DFT results

Ba<sub>2</sub>InGaO<sub>5</sub> (space group #8) was studied in r²SCAN, where its shortest bond length from Ga to its first coordination sphere equals 1.831 Å and its longest Ga–X distance (X = first-shell neighbor) equals 2.132 Å. Within r²SCAN, ScInGaAlAs4 (space group Pm) is found to have a shortest bond length from Ga to its first coordination sphere of 2.471 Å and a longest Ga–X distance (X = first-shell neighbor) of 2.490 Å. Ga<sub>2</sub>STe<sub>2</sub> (space group #44) (+0.75% biaxial strain in the (100) plane) was studied in HSE06 (remark: doubtful: two programs disagree under PBEsol), where its shortest bond length from Ga to its first coordination sphere equals 2.230 Å and its longest Ga–X distance (X = first-shell neighbor) equals 2.230 Å. Within r²SCAN, W<sub>4</sub>CuAgGa<sub>2</sub> (space group #6) is found to have a shortest bond length from Ga to its first coordination sphere of 2.605 Å and a longest Ga–X distance (X = first-shell neighbor) of 3.175 Å. Within r²SCAN, CaPdGa (space group #14) is found to have a shortest bond length from Ga to its first coordination sphere of 2.468 Å and a longest Ga–X distance (X = first-shell neighbor) of 2.791 Å. Within r²SCAN, SrLaGa8 (space group C2/m) is found to have a shortest bond length from Ga to its first coordination sphere of 2.488 Å and a longest Ga–X distance (X = first-shell neighbor) of 2.623 Å. Within HSE06, MgGa<sub>2</sub>SSe<sub>3</sub> (space group #1) (+1% uniaxial strain along [001]) (remark: doubtful: two programs disagree under PBEsol) is found to have a shortest bond length from Ga to its first coordination sphere of 2.299 Å. Within PBEsol, Au<sub>7</sub>In<sub>2</sub>Ga<sub>2</sub> (space group #12) is found to have a shortest bond length from Ga to its first coordination sphere of 2.559 Å and a longest Ga–X distance (X = first-shell neighbor) of 2.736 Å.